## α-cristobalite SiO2(101) with a single-silanol density of 4.9 nm⁻², band of the Hf-O stretch of O bonded to C and Hf (mixed with the rock of CH3 bonded to C; skeletal bend at CH bonded to two C and O; 2 modes per cell) at the reacting site after the step O-H* + Hf(OiPr)4 → O-Hf(OiPr)3* + iPrOH, in-plane cell area of 1.6 nm²
rev-vdW-DF2 results
remark: the product may have lower forms
mean length of the stretching bonds: 2.010 Å